The band of the O-H stretch of weakly hydrogen-bonded OH bonded to Si (the lower in wavenumber of 2 such; one mode per cell) at the reacting site before the step O-H* + Hf(OEt)4 → O-Hf(OEt)3* + EtOH on α-cristobalite SiO2(101) with 4.9 single silanols per nm² (1.6 nm² cell) was studied in rev-vdW-DF2 (remark: such values missed their lab check in r2SCAN+rVV10), where its vibrational frequency in the harmonic approximation equals 3540 cm-1.